Computed values

HSE06+SOC run on cubic BaZrO3 in Pm-3m, electrons finished: 900 K Seebeck coefficient when doped to 1e+18 carriers per cubic centimeter = -688 μV K⁻¹, 900 K Seebeck coefficient when doped to 1e+19 carriers per cubic centimeter = -490 μV K⁻¹, 900 K Seebeck coefficient when doped to 1e+20 carriers per cubic centimeter = -296 μV K⁻¹, 900 K Seebeck coefficient when doped to 1e+21 carriers per cubic centimeter = -128 μV K⁻¹
r²SCAN+SOC run on yttrium monoaluminate perovskite, CB electrons finished: 900 K Seebeck coefficient when doped to 1e+18 carriers per cubic centimeter = -772 μV K⁻¹, 900 K Seebeck coefficient when doped to 1e+19 carriers per cubic centimeter = -574 μV K⁻¹, 900 K Seebeck coefficient when doped to 1e+20 carriers per cubic centimeter = -377 μV K⁻¹, 900 K Seebeck coefficient when doped to 1e+21 carriers per cubic centimeter = -192 μV K⁻¹
HSE06+SOC run on LaPO4 in P21/c, holes finished: 900 K Seebeck coefficient when doped to 1e+18 carriers per cubic centimeter = 806 μV K⁻¹, 900 K Seebeck coefficient when doped to 1e+19 carriers per cubic centimeter = 608 μV K⁻¹, 900 K Seebeck coefficient when doped to 1e+20 carriers per cubic centimeter = 410 μV K⁻¹, 900 K Seebeck coefficient when doped to 1e+21 carriers per cubic centimeter = 215 μV K⁻¹
HSE06+SOC run on double perovskite MgBa₂TeO₆, CB electrons finished: 900 K Seebeck coefficient when doped to 1e+18 carriers per cubic centimeter = -506 μV K⁻¹, 900 K Seebeck coefficient when doped to 1e+19 carriers per cubic centimeter = -310 μV K⁻¹, 900 K Seebeck coefficient when doped to 1e+20 carriers per cubic centimeter = -134 μV K⁻¹